Computed values

r2SCAN meta-GGA gives Sn₂AuNiSr (#129) a mean Sr Bader volume of 19.1 Å3, a mean Ni Bader volume of 18.2 Å3, a mean Au Bader volume of 25.8 Å3 and a mean Sn Bader volume of 24.8 Å3.